Computed values

* amorphous InGaZnO4 of low density (5.53 g/cm³), O atom (bonded to 3 Ga; 2.71 Å from the defect) at an O vacancy holding one H (charge -1; as H on metal; the missing O was bonded to 1 In, 1 Ga and 1 Zn; nearest metals Ga at 1.8 Å, Zn at 1.9 Å, In at 2.6 Å, Ga at 2.8 Å and Ga at 3.4 Å): r2SCAN meta-GGA (remark: not checked against measurements; a learned potential made the glass; metals trap two of the electrons, and in HSE06 such forms are almost never as stable as charge +1; without the cell's charged background, about 0.2 eV higher per unit of positive charge; with the core hole its sign may differ) initial-state O 1s binding-energy shift (relative to its element's mean in the defect-free film) 1.20 eV, initial-state O 1s binding-energy shift (relative to the same atom without the defect) 0.34 eV